- gas-phase dissociative electron attachment e⁻ + SiF(NHMe) → SiF + NHMe⁻: B2GP-PLYP-D3(BJ)//ωB97X-D3(BJ) (remark: not checked against measurements) 0 K thermochemical threshold energy 4.01 eV
- gas-phase dissociative electron attachment e⁻ + GaMe2(NHMe) → GaMe(NHMe) + CH3⁻: ωB97M-V//ωB97X-D3(BJ) (remark: not checked against measurements) 0 K thermochemical threshold energy 3.23 eV
- gas-phase dissociative electron attachment e⁻ + Si(CH2Ph)Cl3 → Si(CH2Ph)Cl2⁻ + Cl: ωB97M-V//ωB97X-D3(BJ) (remark: not checked against measurements) 0 K thermochemical threshold energy 2.34 eV
- gas-phase dissociative ionization e⁻ + InH(OiPr) → InH + OiPr⁺ (rearranged) + 2 e⁻: B2GP-PLYP-D3(BJ)//ωB97X-D3(BJ) (remark: not checked against measurements) 0 K thermochemical threshold energy 7.55 eV